DFT results

Formula; Symmetry; System; Method; Remark; Overall reaction energy per atom removed [eV]
bare bixbyite In2O3(111); -; reaction In* + 3 HCl(g) + 2 NMe3(g) → In vacancy holding 3 H + InCl3(NMe3)2(g) at a top In atom (originally bonded to 5 O), 1.78 nm² cell; r²SCAN+rVV10; not checked against measurements; -4.05
HfF4 (100); -; reaction Hf* + 4 F* + 2 Sn(acac)2(g) → Hf vacancy + HfF2(acac)2(g) + 2 SnF(acac)(g) at a top Hf atom (originally bonded to 6 F), 1.52 nm² surface cell; HSE06-D3(BJ)//r²SCAN+rVV10; r2SCAN+rVV10 missed its lab check on which materials etch; 2.22
five-coordinate site of α-AlF3(01-12); -; reaction Al* + 3 F* + H(Me2amd)(g) → Al vacancy + AlF2(Me2amd)(g) + HF(g) (Me2amd = N,N'-dimethylacetamidinate) at a top Al atom (originally bonded to 5 F), 1.92 nm² surface cell; rev-vdW-DF2//r²SCAN+rVV10; r2SCAN+rVV10 missed its lab check on which materials etch; 4.40
bulk Al2O3; R-3c; etch reaction 1/2 Al2O3(s) + 3 HCl(g) + PMe3(g) → AlCl3(PMe3)(g) + 1.5 H2O(g); HSE06-D3(BJ)//r²SCAN+rVV10; only r2SCAN+rVV10 has a lab check's verdict; -0.17
InF3 (bulk); R-3c; etch reaction InF3(s) + TMEDA(g) → InF3(TMEDA)(g) (TMEDA = tetramethylethylenediamine); r²SCAN+rVV10; -; 1.12
CoCl2 (10-14); -; reaction Co* + 2 Cl* + DME(g) → Co vacancy + CoCl2(DME)(g) (DME = 1,2-dimethoxyethane) at a top Co atom (originally bonded to 5 Cl), 1.49 nm² surface cell; rev-vdW-DF2//r²SCAN+rVV10; not checked against measurements; 0.91
surface-fluorinated monoclinic ZrO2(-111) (F coverage: 18.0 atoms/nm²); -; reaction Zr* + 4 F* + 4 H2(g) → Zr vacancy + ZrH4(g) + 4 HF(g) at a top Zr atom (originally bonded to already come out onto the surface, 6.4 Å from its site, and has 6 F), 1.33 nm² supercell with the surface rebuilt; HSE06-D3(BJ)//r²SCAN+rVV10; "r2SCAN+rVV10 missed its lab check on which materials etch; the surface has many rebuilt forms, and lower ones may exist; the surface is metastable, as it has a lower form"; 11.40
HfF4 (100); -; reaction Hf* + 4 F* + H2(g) → Hf vacancy + HfHF3(g) + HF(g) at a top Hf atom (originally bonded to 6 F), 1.52 nm² surface cell; HSE06-D3(BJ)//r²SCAN+rVV10; r2SCAN+rVV10 missed its lab check on which materials etch; 5.18